First-principles data

low-density amorphous structure of InGaZnO4 at 5.53 grams per cubic centimetre, O atom (neighbours Ga at 1.82 Å (which has 4 O), Zn at 1.94 Å (4 O), Zn at 1.96 Å (4 O); 2.59 Å from the defect) at interstitial H (charge 0; as H on metal; nearest metals Zn at 1.7 Å, Zn at 1.8 Å, Ga at 2.6 Å, Ga at 3.3 Å and Zn at 3.3 Å) | HSE06 on r²SCAN geometries (remark: a learned potential made the glass; this form is never the stable one in HSE06) | integrated s spin density within the atom's PAW sphere: 0.003 electrons | p spin population ρp inside the atom's PAW sphere: 0.043 electrons